Computed values

O vacancy near the amorphous ZrO2/amorphous Al2O3 interface, 3.1 Å into the amorphous Al2O3 from interface 2, at a site bonded to 3 Al by HSE06 (remark: one site in one model; a metastable level; this method missed its lab check) => +1/0 trap level above the valence band edge of amorphous ZrO2 3.67 eV, conduction band minimum of amorphous ZrO2 minus the (+1/0) charge transition level 1.39 eV, +1/0 trap level above the valence band edge of amorphous Al2O3 3.38 eV, conduction band minimum of amorphous Al2O3 minus the (+1/0) charge transition level 2.06 eV